First-principles data

Sc$_{3}$Hf$_{2}$ZrN$_{6}$ (C2/m); PET-OMat-S (machine-learned potential); volume: 11.7 Å³ per atom
LaPtAl (Pnma), (001) surface, 11.7 Å film; HSE06 (remark: doubtful: it includes the strain energy of another functional's geometry); surface energy: 1.33 J/m²
CaYIr (F$\bar{4}$3m), (110) slab, 16.6 Å slab; r2SCAN (remark: doubtful: the gap is so narrow that the bands may be crossed or inverted); computed smallest direct gap: 0.046 eV
PdNiGe (P31m); HISS; density of states within about 0.4 eV of the Fermi level: 0.187 states/eV per atom
Ti$_{2}$Zr$_{2}$Se$_{7}$Te (Pm); rev-vdW-DF2; formation energy: -1.19 eV per atom
Co$_{2}$Pt$_{3}$Cu (P4/mmm), (101) slab, 10.4 Å slab; r2SCAN; work function: 4.69 eV
HfGe$_{2}$ (P3$_{2}$12), Zr$_{Hf}$, 1/9 substitution; PET-OMAD-S (machine-learned potential); substitution energy: -0.30 eV
fergusonite LuNbO$_{4}$, Pt$_{Lu}$, 1/4 substitution; LDA (remark: doubtful: it includes the strain energy of another functional's geometry); substitution energy: 10.94 eV
Ca$_{3}$Pd$_{4}$Al$_{4}$ (I$\bar{4}$2m), neutral Vac$_{Pd}$, pure-element reservoirs, 33-atom supercell; r2SCAN+D3(BJ); formation energy: 1.86 eV
FrAlGe (P4/nmm), As$_{Ge}$, 1/8 substitution; r2SCAN; density of states within about 0.4 eV of the Fermi level: 0.127 states/eV per atom
Sc$_{3}$Sb$_{2}$S (P$\bar{3}$m1), (11$\bar{2}$0) slab, 3.9 Å slab; HISS; computed band gap: 0.00 eV
HRhS$_{2}$, P$_{S}$ (4-fold site) in a sheet, 1/16 substitution; HSE06 (remark: doubtful); computed widest gap near the Fermi level: 1.016 eV
IrCoCuSi (F$\bar{4}$3m); r2SCAN; density of states within about 0.4 eV of the Fermi level: 0.560 states/eV per atom
BaMg$_{2}$O$_{3}$ (Immm), (100) slab, 3.5 Å slab; r2SCAN+D3(BJ); electron affinity: 1.50 eV
CaAlGeO4F (C2/c); HSE06; computed band gap: 6.17 eV
Ag$_{4}$SSe (P4mm), Co$_{Ag}$, 1/16 substitution; OFR2; computed widest gap near the Fermi level: 0.317 eV; computed gap between filled and empty levels: 0.317 eV